DFT results

DFT (r2SCAN) gives an O atom (bonded to 1 In, 1 Ga and 1 Zn; 3.74 Å from the defect) at an O vacancy (charge +2; the missing O was bonded to 1 In, 1 Ga and 1 Zn; nearest metals Zn at 1.7 Å, In at 2.3 Å, Ga at 2.3 Å, Ga at 3.3 Å and Zn at 3.5 Å) in low-density a-InGaZnO₄ (ρ = 4.75 g/cm³) (remark: not checked against measurements; a learned potential made the glass; without the cell's charged background, about 0.2 eV higher per unit of positive charge; with the core hole its sign may differ) a ΔEB(O 1s, initial state) with respect to the pristine-film O average of 0.26 eV and a change in the atom's initial-state O 1s binding energy on introducing the defect of 0.22 eV. DFT (r2SCAN) predicts that an O atom (bonded to 1 Ga and 3 Zn; 2.94 Å from the defect) at an O vacancy holding two H (charge +2; as one H on metal and a hydroxyl; the missing O was bonded to 2 Ga and 1 Zn; nearest metals Ga at 1.8 Å, Zn at 1.9 Å, Ga at 2.0 Å, Ga at 3.2 Å and Ga at 3.4 Å) in amorphous In-Ga-Zn oxide (In:Ga:Zn = 1:1:4) (remark: not checked against measurements; a learned potential made the glass; without the cell's charged background, about 0.2 eV higher per unit of positive charge; with the core hole its sign may differ) has a ΔEB(O 1s, initial state) with respect to the pristine-film O average of 0.62 eV and a change in the atom's initial-state O 1s binding energy on introducing the defect of 0.33 eV. DFT (r2SCAN) predicts that an O atom (neighbours Zn at 1.88 Å (which has 3 O), Zn at 2.06 Å (4 O), Zn at 2.06 Å (4 O), In at 2.19 Å (6 O)) in a-In-Zn-O (cation ratio In:Zn = 1:3) (quenched structure 4, no defects) (remark: not checked against measurements; a learned potential made the glass) has a ΔEB(O 1s, initial state) with respect to the pristine-film O average of 0.18 eV. DFT (r2SCAN) gives an O atom (bonded to 3 Ga; to 3 Ga and 1 Zn without the defect; 2.95 Å from the defect) at an O vacancy holding two H (charge 0; as two H on metals; the missing O was bonded to 1 In and 2 Ga; nearest metals Ga at 2.1 Å, Ga at 2.4 Å, In at 2.5 Å, Ga at 2.9 Å and Ga at 3.3 Å) in amorphous In-Ga-Zn oxide (In:Ga:Zn = 1:4:1) (remark: not checked against measurements; a learned potential made the glass; with the core hole its sign may differ) a ΔEB(O 1s, initial state) with respect to the pristine-film O average of 0.24 eV and a change in the atom's initial-state O 1s binding energy on introducing the defect of -0.16 eV. DFT (r2SCAN) gives an O atom (bonded to 1 Ga and 3 Zn; 3.38 Å from the defect) at interstitial H (charge +1; as a hydroxyl; nearest metals Zn at 2.2 Å, Zn at 2.4 Å, Zn at 2.4 Å, Ga at 2.6 Å and Zn at 2.8 Å) in amorphous mixed oxide of indium, gallium and zinc in the atomic proportions 1:3:6 (remark: not checked against measurements; a learned potential made the glass; includes a lasting rearrangement of the glass; without the cell's charged background, about 0.2 eV higher per unit of positive charge; with the core hole its sign may differ) a ΔEB(O 1s, initial state) with respect to the pristine-film O average of 0.45 eV and a change in the atom's initial-state O 1s binding energy on introducing the defect of 0.09 eV. DFT (r2SCAN) gives an O atom (bonded to 1 In and 2 Ga; 2.53 Å from the defect) at an O vacancy holding one H (charge -1; as H on metal; the missing O was bonded to 1 In and 3 Ga; nearest metals Ga at 1.5 Å, Ga at 2.1 Å, Ga at 2.1 Å, In at 2.3 Å and In at 3.5 Å) in a-In-Ga-O (cation ratio In:Ga = 1:5) (remark: not checked against measurements; a learned potential made the glass; metals trap two of the electrons, and in HSE06 such forms are almost never as stable as charge +1; without the cell's charged background, about 0.2 eV higher per unit of positive charge; with the core hole its sign may differ) a ΔEB(O 1s, initial state) with respect to the pristine-film O average of 0.22 eV and a change in the atom's initial-state O 1s binding energy on introducing the defect of -0.01 eV. DFT (r2SCAN) gives an O atom (bonded to 1 In and 2 Ga; 3.03 Å from the defect) at an O vacancy holding one H (charge -1; as H on metal; the missing O was bonded to 2 In and 1 Ga; nearest metals Ga at 1.8 Å, In at 1.8 Å, In at 2.0 Å, Ga at 3.2 Å and Ga at 3.2 Å) in amorphous mixed oxide of indium, gallium and zinc in the atomic proportions 1:3:2 (remark: not checked against measurements; a learned potential made the glass; it may ionize in a larger cell; metals trap two of the electrons, and in HSE06 such forms are almost never as stable as charge +1; without the cell's charged background, about 0.2 eV higher per unit of positive charge; with the core hole its sign may differ) a ΔEB(O 1s, initial state) with respect to the pristine-film O average of -0.10 eV and a change in the atom's initial-state O 1s binding energy on introducing the defect of -0.23 eV. DFT (r2SCAN) predicts that an O atom (bonded to 2 In, 1 Ga and 1 Zn; to 1 In, 1 Ga and 1 Zn without the defect; 2.36 Å from the defect) at interstitial H (charge +1; as a hydroxyl; nearest metals Zn at 2.5 Å, Ga at 2.5 Å, In at 2.6 Å, In at 2.8 Å and In at 2.9 Å) in amorphous In-Ga-Zn oxide (In:Ga:Zn = 3:1:2) (remark: not checked against measurements; a learned potential made the glass; without the cell's charged background, about 0.2 eV higher per unit of positive charge; with the core hole its sign may differ) has a ΔEB(O 1s, initial state) with respect to the pristine-film O average of 0.01 eV and a change in the atom's initial-state O 1s binding energy on introducing the defect of 0.17 eV. DFT (r2SCAN) predicts that an O atom (neighbours Ga at 1.90 Å (which has 4 O), Zn at 1.96 Å (3 O), Zn at 2.11 Å (5 O), In at 2.14 Å (5 O); 2.59 Å from the defect) at an O vacancy holding one H (charge +1; as H on metal; the missing O was bonded to 2 In and 2 Zn; nearest metals Zn at 2.0 Å, In at 2.1 Å, In at 2.4 Å, Zn at 2.6 Å and Zn at 3.1 Å) in amorphous mixed oxide of indium, gallium and zinc in the atomic proportions 3:1:1 (remark: not checked against measurements; a learned potential made the glass; without the cell's charged background, about 0.2 eV higher per unit of positive charge; with the core hole its sign may differ) has a ΔEB(O 1s, initial state) with respect to the pristine-film O average of 0.98 eV and a change in the atom's initial-state O 1s binding energy on introducing the defect of 0.63 eV. DFT (r2SCAN) predicts that an O atom (bonded to 4 Zn; 3.48 Å from the defect) at interstitial H (charge +1; as a hydroxyl; nearest metals Zn at 2.4 Å, Zn at 2.4 Å, Zn at 2.4 Å, Zn at 2.5 Å and Zn at 2.5 Å) in a-In-Zn-O (cation ratio In:Zn = 1:5) (remark: not checked against measurements; a learned potential made the glass; without the cell's charged background, about 0.2 eV higher per unit of positive charge; with the core hole its sign may differ) has a ΔEB(O 1s, initial state) with respect to the pristine-film O average of 0.05 eV and a change in the atom's initial-state O 1s binding energy on introducing the defect of -0.02 eV. DFT (r2SCAN) gives an O atom (bonded to 1 In and 2 Ga; 1.95 Å from the defect) at interstitial H (charge +1; as a hydroxyl; nearest metals Ga at 2.4 Å, In at 2.7 Å, Ga at 3.0 Å, Ga at 3.0 Å and In at 3.1 Å) in a-In-Ga-O (cation ratio In:Ga = 1:1) (remark: not checked against measurements; a learned potential made the glass; without the cell's charged background, about 0.2 eV higher per unit of positive charge; with the core hole its sign may differ) a ΔEB(O 1s, initial state) with respect to the pristine-film O average of 0.36 eV and a change in the atom's initial-state O 1s binding energy on introducing the defect of 0.26 eV. DFT (r2SCAN) predicts that an O atom (bonded to 1 In and 3 Zn; 3.22 Å from the defect) at interstitial H (charge -1; as H on metal; nearest metals Zn at 1.7 Å, Zn at 1.8 Å, In at 2.8 Å, Zn at 2.9 Å and Zn at 3.1 Å) in a-In-Zn-O (cation ratio In:Zn = 1:1) (remark: not checked against measurements; a learned potential made the glass; usually not the lowest form at this charge; without the cell's charged background, about 0.2 eV higher per unit of positive charge; with the core hole its sign may differ) has a ΔEB(O 1s, initial state) with respect to the pristine-film O average of 0.04 eV and a change in the atom's initial-state O 1s binding energy on introducing the defect of -0.15 eV. DFT (r2SCAN) predicts that an O atom (bonded to 3 In and 1 Ga; 3.35 Å from the defect) at an O vacancy holding two H (charge +2; as one H on metal and a hydroxyl; the missing O was bonded to 3 In and 1 Zn; nearest metals In at 1.9 Å, In at 2.3 Å, Zn at 2.6 Å, In at 2.8 Å and In at 3.4 Å) in amorphous mixed oxide of indium, gallium and zinc in the atomic proportions 10:1:1 (remark: not checked against measurements; a learned potential made the glass; without the cell's charged background, about 0.2 eV higher per unit of positive charge; with the core hole its sign may differ) has a ΔEB(O 1s, initial state) with respect to the pristine-film O average of -0.12 eV and a change in the atom's initial-state O 1s binding energy on introducing the defect of 0.16 eV. DFT (r2SCAN) gives an O atom (bonded to 1 In and 2 Ga; 3.22 Å from the defect) (the lower in shift of 2 such) at an O vacancy holding one H (charge +1; as H on metal; the missing O was bonded to 1 In and 2 Ga; nearest metals Ga at 1.9 Å, Ga at 2.0 Å, In at 2.3 Å, In at 3.3 Å and Ga at 3.5 Å) in amorphous In-Ga oxide (In:Ga = 1:2) (remark: not checked against measurements; a learned potential made the glass; without the cell's charged background, about 0.2 eV higher per unit of positive charge; with the core hole its sign may differ) a ΔEB(O 1s, initial state) with respect to the pristine-film O average of -0.46 eV and a change in the atom's initial-state O 1s binding energy on introducing the defect of 0.07 eV. DFT (r2SCAN) gives an O atom (bonded to 2 In and 1 Ga; 2.69 Å from the defect) at an O vacancy holding two H (charge 0; as two H on metals; the missing O was bonded to 3 In; nearest metals In at 1.9 Å, In at 2.2 Å, In at 2.3 Å, Zn at 2.9 Å and Zn at 3.2 Å) in amorphous mixed oxide of indium, gallium and zinc in the atomic proportions 4:2:3 (remark: not checked against measurements; a learned potential made the glass; with the core hole its sign may differ) a ΔEB(O 1s, initial state) with respect to the pristine-film O average of -0.30 eV and a change in the atom's initial-state O 1s binding energy on introducing the defect of -0.28 eV. DFT (r2SCAN) gives an O atom (bonded to 2 In and 1 Ga; 2.96 Å from the defect) at an O vacancy holding one H (charge -1; as H on metal; the missing O was bonded to 1 In, 2 Ga and 1 Zn; nearest metals Ga at 1.8 Å, In at 2.0 Å, In at 2.2 Å, Zn at 2.5 Å and In at 3.2 Å) in amorphous In-Ga-Zn oxide (In:Ga:Zn = 1:2:1) (remark: not checked against measurements; a learned potential made the glass; the structure isn't a minimum in HSE06; metals trap two of the electrons, and in HSE06 such forms are almost never as stable as charge +1; without the cell's charged background, about 0.2 eV higher per unit of positive charge; with the core hole its sign may differ) a ΔEB(O 1s, initial state) with respect to the pristine-film O average of -0.21 eV and a change in the atom's initial-state O 1s binding energy on introducing the defect of 0.18 eV. DFT (r2SCAN) gives an O atom (bonded to 1 In, 1 Ga and 1 Zn; 3.03 Å from the defect) at an O vacancy (charge +2; the missing O was bonded to 2 In and 1 Ga; nearest metals In at 2.2 Å, Ga at 2.9 Å, Zn at 3.2 Å, In at 3.4 Å and Ga at 3.8 Å) in amorphous mixed oxide of indium, gallium and zinc in the atomic proportions 2:1:1 (remark: not checked against measurements; a learned potential made the glass; without the cell's charged background, about 0.2 eV higher per unit of positive charge; with the core hole its sign may differ) a ΔEB(O 1s, initial state) with respect to the pristine-film O average of -0.36 eV and a change in the atom's initial-state O 1s binding energy on introducing the defect of -0.26 eV.